DFT results

amorphous S49As33Sb18; r2SCAN+D3 (remark: a learned potential made the glass); energy of formation per atom: -0.0839 eV atom⁻¹
amorphous Hf0.57Al0.26Ba0.17O0.7N0.67; r2SCAN with HSE06's shift (remark: a learned potential made the glass); theoretical Tauc bandgap Eg: 3.56 eV; refractive index (633 nm): 2.213
amorphous Fe44Ni33B23; r2SCAN meta-GGA (remark: a learned potential made the glass); density: 7.675 g/cm3; CN_avg: 12.0; average bond distance: 2.418 Å; ΔE_form: -0.0307 eV atom⁻¹
amorphous SiO2-Al2O3-ZrO2-B2O3 (27.9 mol% ZrO2, 13.9 mol% Al2O3 and 7.3 mol% B2O3, balance SiO2); r2SCAN meta-GGA (remark: a learned potential made the glass); static dielectric constant ε0: 6.95
amorphous Si0.73Sc0.27O1.01N0.57; r2SCAN meta-GGA (remark: a learned potential made the glass); theoretical bandgap with tail states: 3.33 eV
amorphous Al2O3/La2O3-doped HfO2 (10.3 mol% Al2O3 and 4.6 mol% La2O3); r2SCAN+rVV10 (remark: a learned potential made the glass); density: 8.363 g/cm3; modulus of elasticity: 138 GPa; average cation coordination number: 6.17; average bond distance: 2.110 Å; ΔE_form: -3.65 eV atom⁻¹
amorphous SiO2-ZnO-GeO2-Al2O3 (30.9 mol% ZnO, 18.1 mol% GeO2 and 6.4 mol% Al2O3, balance SiO2); r2SCAN meta-GGA (remark: a learned potential made the glass); static dielectric constant ε0: 6.81
amorphous Co83P17; r2SCAN meta-GGA (remark: a learned potential made the glass); density: 8.268 g/cm3; CN_avg: 12.2; average bond distance: 2.478 Å; ΔE_form: -0.0670 eV atom⁻¹
amorphous Si0.61N0.39 (density 2.563 g/cm³); r2SCAN+rVV10 (remark: a learned potential made the glass); modulus of elasticity: 172 GPa; CN_avg: 3.56; average bond distance: 1.969 Å; ΔE_form: -0.597 eV atom⁻¹; hydrostatic pressure: -2.9 GPa
amorphous SiO2-Na2O-B2O3 (18.2 mol% Na2O and 11.7 mol% B2O3, balance SiO2); r2SCAN meta-GGA (remark: a learned potential made the glass); static dielectric constant ε0: 5.24
amorphous Ge43Te39Se18; r2SCAN with HSE06's shift (remark: a learned potential made the glass); refractive index (1550 nm): 4.196
amorphous PbO-TeO2 (49 mol% PbO, balance TeO2); r2SCAN with HSE06's shift (remark: a learned potential made the glass); theoretical Tauc bandgap Eg: 3.45 eV; refractive index (633 nm): 2.187